Simulation summary

According to r2SCAN+rVV10, AlKSb4 (space group Pnma) has a magnetization M of 0.00 μB/atom.